DFT results

Crystal; Case; Method; Remark; E_form at the electrode EF vs. dhcp La and hcp Ti [eV]
La-for-Ti substitution in the TiN(001)/a-HfO2/TiN(001) stack (excess O: 5.2 nm⁻²); 1.2 Å from the electrode's outer plane at interface 1, at a site bonded to 5 N + 1 O, 8.6×10¹³ per cm²; HSE06; "one site in one model; includes a wider rearrangement of the stack; a hybrid's energy for a metal is a doubtful reference; not checked against measurements"; -0.02